First-principles data

When InGaSbAs in Cm is calculated with DFT (LDA), the heat of formation is -0.15 eV/atom.
When VTaSiGe in Pmm2, #25 is calculated with rSCAN, the heat of formation is -0.19 eV/atom.
We ran DFT-PBEsol on LiAgF2 in Cm and found that its heat of formation is -1.89 eV/atom.
When ordered TiS0.5Te1.5 in P3m1, #156 is calculated with optB88-vdW, the heat of formation is -0.80 eV/atom.
When MgCdZn3Te5 in R3m is calculated with DFT-PBEsol (remark: doubtful: it includes the strain energy of another functional's geometry), the heat of formation is -0.45 eV/atom.
We ran PET-OMat-S (machine-learned potential) on TiNbTaN3 in P-62m, #189 and found that its heat of formation is -1.29 eV/atom.
We ran RPBE on Zr2SnCGe2 in I-4m2, #119 and found that its heat of formation is -0.01 eV/atom.
We ran PBE+U on CrGaRbO4 in Imm2, #44 and found that its heat of formation is -2.09 eV/atom.
We ran DFT (r2SCAN) on Sn4Au2NiCo in C2/m, #12 and found that its heat of formation is -0.13 eV/atom.
We ran MACE-MPA-0 (machine-learned potential) on Ni2CoRuSi8 in P4mm, #99 and found that its heat of formation is -0.39 eV/atom.
We ran DFT (LDA) on WTaZrC3 in P-3m1, #164 (ordered P-3m1 structure with 0% unlike-atom pairs) (remark: doubtful: it includes the strain energy of another functional's geometry) and found that its heat of formation is -0.49 eV/atom.
When In3Cu4Au in P-6m2, #187 is calculated with DFT-PBEsol, the heat of formation is 0.20 eV/atom.